First-principles data

According to r²SCAN, RuO2 [P42/mnm] (rutile-type, [010] shear of (001) planes, otherwise stress-free) has a strain along the plane normal under 1.4% shear of 0.0 %, a strain along the plane normal under 3.5% shear of 0.0 %, a strain along the plane normal under 7% shear of 0.0 %, a strain along the plane normal under 10.5% shear of 0.0 %, a strain along the plane normal under 14% shear of 0.0 % and a strain along the plane normal under 17.5% shear of 0.0 %.

At the r²SCAN+rVV10 level, the reaction O-AlMe2* + Me2NNH2 → O-AlMe(NHNMe2)* + CH4 (co-reactant's ligand exchange; following O-H* + AlMe3 → O-AlMe2* + CH4; the grafted Al is bonded to one O and one OH of the surface) on (101) face of α-cristobalite (SiO2) bearing 4.9 single silanols (≡Si–OH) per square nanometre (1.63 nm² supercell) shows a calculated HOMO–LUMO gap of the thin slab before reaction (including surface states) of 5.11 eV and a calculated band gap Eg of the thin slab with surface states at the transition-state geometry of 5.49 eV.